Compound, Space group, Functional, Remark, Result
tetragonal TiAl(110)/cubic ZnS(110) stack, -, r2SCAN+rVV10 with HSE06 band edges, this method failed a lab check: a barrier's change between two metals on one substrate, electron barrier height 1.14 eV; hole barrier height 2.26 eV
Ta/Si(111) Schottky contact, -, DFT-r2SCAN, -, interfacial energy per unit area (γ_int) 0.194 J m-2
tetragonal CdSrSbF, #129, r2SCAN+rVV10, -, volume 23.3 Å^3/atom
orthorhombic Nb2B3(010)/rhombohedral CdCl2(0001) interface, -, r2SCAN+rVV10, this method failed a lab check: work of separation, ideal work of separation 1.37 J m-2